First-principles data

DFT (PBE) predicts that a thin film exposing the (001) face of NaHg (about 8 Å thick, with Pb for the outermost Hg) has a mean nearest-neighbour (NN) spacing of 3.119 Å, a distance between the outermost atomic planes of 6.067 Å and a nearest-neighbor distance between a substituted site and the rest of the film of 3.131 Å.
DFT (PBE) gives the (100) surface of BiCuSeO [P4/nmm] (4.0 Å film) a mean nearest-neighbour (NN) spacing of 2.248 Å, a distance between the top and bottom atomic planes of the slab of 2.177 Å and a minimum distance between any two atoms of 2.124 Å.
DFT (PBE) gives a (010)-oriented surface of TaW [Cmmm] (13.8 Å film) a mean nearest-neighbour (NN) spacing of 2.765 Å, a distance between the top and bottom atomic planes of the slab of 11.55 Å and a minimum distance between any two atoms of 2.701 Å.
DFT (PBEsol) gives a (11-20)-oriented surface of LaAgF4 [R-3m] (6.2 Å film) a mean nearest-neighbour (NN) spacing of 2.323 Å, a distance between the top and bottom atomic planes of the slab of 4.653 Å and a minimum distance between any two atoms of 2.268 Å.
DFT (PBE) predicts that the (010) surface of Mg2CdO3 [Immm] (9.0 Å film) has a mean nearest-neighbour (NN) spacing of 2.159 Å, a distance between the top and bottom atomic planes of the slab of 7.003 Å and a minimum distance between any two atoms of 2.099 Å.
DFT (PBEsol) gives the (001) surface of rutile GeO2 [P42/mnm] (4.3 Å film) (remark: doubtful) a mean nearest-neighbour (NN) spacing of 1.800 Å and a minimum distance between any two atoms of 1.784 Å.
DFT (PBE) predicts that the (11-20) surface of In2GaAlP4 [P3m1] (4.0 Å film) has a mean nearest-neighbour (NN) spacing of 2.387 Å, a distance between the top and bottom atomic planes of the slab of 2.708 Å and a minimum distance between any two atoms of 2.310 Å.
DFT (PBEsol) gives the (001) surface of ScGe [Cmcm] (11.2 Å film) a mean nearest-neighbour (NN) spacing of 2.649 Å, a distance between the top and bottom atomic planes of the slab of 9.690 Å and a minimum distance between any two atoms of 2.516 Å.
DFT (PBEsol) gives a (010)-oriented surface of Ag2PdSn [P21/m] (4.7 Å film) a mean nearest-neighbour (NN) spacing of 2.726 Å, a distance between the top and bottom atomic planes of the slab of 2.583 Å and a minimum distance between any two atoms of 2.650 Å.
DFT (PBE) predicts that a (001)-oriented surface of B20 CoSi (4.4 Å film) has a mean nearest-neighbour (NN) spacing of 2.290 Å, a distance between the top and bottom atomic planes of the slab of 2.842 Å and a minimum distance between any two atoms of 2.278 Å.
DFT (PBE) predicts that a (110)-oriented surface of ordered CuIn0.5Al1.5 [Fmm2] (4.4 Å film) has a mean nearest-neighbour (NN) spacing of 2.528 Å, a distance between the top and bottom atomic planes of the slab of 3.897 Å and a minimum distance between any two atoms of 2.442 Å.
DFT (PBEsol) predicts that a (110)-oriented surface of Hf2Pd [I4/mmm] (9.2 Å film) has a mean nearest-neighbour (NN) spacing of 2.760 Å, a distance between the top and bottom atomic planes of the slab of 6.817 Å and a minimum distance between any two atoms of 2.719 Å.